Computed values

Within r²SCAN, BaCu2Ag in R-3m, rhombohedral is found to have a theoretical band gap of 0.00 eV.

LaAu3Zn2 in Cmcm was studied in r²SCAN, where its unscreened Drude plasma frequency ħω_p equals 3.76 eV, its minimum unscreened plasma energy over polarizations equals 3.46 eV, its ħω of the lowest plasmon equals 9.90 eV, its plasmonic figure of merit −ε′/ε″ at 633 nm equals 0.34, its opaque-surface solar absorptance α_sol equals 36 % and its visible light transmittance of a 10 nm film equals 28 %.

Ca2Pt3Au4 in Fmmm, orthorhombic was studied in r²SCAN, where its average Bader charge of Ca equals 1.46 e, its average Bader charge of Pt equals -0.47 e and its average Bader charge of Au equals -0.38 e.

Sc5NS4 in I4/m, tetragonal was studied in r²SCAN, where its magnitude of e²qQ/h at the S site equals 1.95 MHz and its maximum sulfur nuclear quadrupole resonance (NQR) frequency equals 1.02 MHz.

Within r²SCAN, Ta2MoCo in P4/mmm, tetragonal (remark: metallic, and in good metals electrons carry most of the heat) is found to have a bulk/shear modulus ratio of 2.77, a longitudinal wave velocity of 4.90 km/s, a transverse elastic wave velocity vt of 2.42 km/s, an average speed of sound of 2.71 km/s, a Debye characteristic temperature of 323 K and a minimum phonon thermal conductivity of 0.87 W/mK.

Within r²SCAN+U, MgZn4Co6O16 in Cm, monoclinic is found to have a magnetic moment per atom of 0.15 μ_B/atom.

Within r²SCAN, La4SnGeO in Cmcm, orthorhombic is found to have a 5d orbital population per La atom (occupied states) of 1.9, a centre of gravity of the occupied La 5d states with respect to the Fermi energy of -2.02 eV, a 4f orbital population per La atom (occupied states) of 0.2, a centre of gravity of the occupied La 4f states with respect to the Fermi energy of -2.00 eV, a 5s orbital population per Sn atom (occupied states) of 1.4 and a centre of gravity of the occupied Sn 5s states with respect to the Fermi energy of -7.01 eV.

Sn4AsTe2Se in P2/m, monoclinic was studied in r²SCAN+rVV10, where its centre of gravity of the occupied Se 4p states with respect to the Fermi energy equals -3.48 eV.

Ta3WIr4 in Pmmm, orthorhombic was studied in r²SCAN, where its Bader volume averaged over Ta sites equals 12.5 Å³, its Bader volume averaged over W sites equals 13.9 Å³ and its Bader volume averaged over Ir sites equals 18.3 Å³.

C18H12N6NiS4 in P-1, triclinic was studied in r²SCAN+rVV10, where its nickel electric field gradient (Vzz) equals -16.0 ×10²¹ V/m², its Ni quadrupolar asymmetry parameter ηQ equals 0.59, its magnitude of e²qQ/h at the Ni site equals 62.8 MHz and its maximum nickel nuclear quadrupole resonance (NQR) frequency equals 33.2 MHz.

Sc6PSe2S3 in C2/m, monoclinic was studied in r²SCAN, where its bulk modulus K equals 94 GPa.

RbSnPO4 in P21/m, monoclinic was studied in r²SCAN, where its heat of formation equals -2.19 eV per atom.

Within r²SCAN, SrMgAl2Sn in Imm2, orthorhombic is found to have a stiffness coefficient c44 of 27.7 GPa, a stiffness coefficient c55 of 31.9 GPa and a stiffness coefficient c66 of 26.6 GPa.

Within r²SCAN, Ba4GaGe3 in Pmm2, orthorhombic is found to have a magnetic moment per atom of 0.07 μ_B/atom.

CaYIn2Te4 in P2/m was studied in r²SCAN+rVV10, where its average interband ε₂ between 800 and 2500 nm equals 3.7.

Within r²SCAN+rVV10, Ba2PdAuP2 in P-6m2 is found to have a ratio of absorption cross-section to particle volume for a small sphere suspended in water at wavelengths of 400 to 700 nm of 18 μm²/μm³ and a ratio of absorption cross-section to particle volume for a small sphere suspended in water at wavelengths of 700 to 1350 nm of 9.6 μm²/μm³.